First-principles data

At the DFT (r2SCAN) level, YScS2 in No. 160 shows a mean atoms-in-molecules (AIM) charge on Y of 1.54 e, a mean atoms-in-molecules (AIM) charge on Sc of 1.67 e and a mean atoms-in-molecules (AIM) charge on S of -1.60 e.